First-principles data

* Ta4Ir5P5 (#82): r²SCAN volume 17.9 Å³ per atom
* MoRu3Si2 (#123): r²SCAN lattice constant a 2.875 Å, lattice constant c 9.508 Å, density 9.624 g/cm³, mean distance to the nearest neighbour 2.523 Å
* MgHg3Se4 (Pc), -1% uniaxial strain along [001]: r²SCAN (remark: doubtful: the gap is so narrow that the bands may be crossed or inverted) calculated band gap 0.12 eV
* In4AlN4Sb (#44): SevenNet-l3i5 (machine-learned potential) (remark: without LO-TO splitting) highest zone-center phonon 573 cm⁻¹
* PdPtNi4B2 (Amm2), +1.6% biaxial strain in the (001) plane, other dimensions held: GGA-PBEsol calculated band gap 0.00 eV
* Hf5Au3 (#123): r²SCAN (remark: without LO-TO splitting) highest zone-center phonon 163 cm⁻¹
* CsCu2P (I41/amd): GGA-PBEsol electron effective mass 0.41 electron masses
* Nb2GeSe2 (#166): rev-vdW-DF2 volume 20.6 Å³ per atom
* SrNiO3 (#186), -1.5% equibiaxial strain in (11-20): HSE lattice constant a 5.353 Å, lattice constant c 4.706 Å, density 5.467 g/cm³, mean distance to the nearest neighbour 2.004 Å, shortest distance from O to its first shell of neighbours 1.840 Å, longest distance from O to its first shell of neighbours 1.851 Å
* Ba7Y3O2 (#65): GGA-PBEsol volume 35.3 Å³ per atom
* TiMoTaO6 (#163): GGA-PBEsol formation energy -2.55 eV per atom
* C6H16O14 (#2), under 2 GPa pressure: r2SCAN+D3(BJ) hole mass (harmonic mean over directions) 1.813 m_e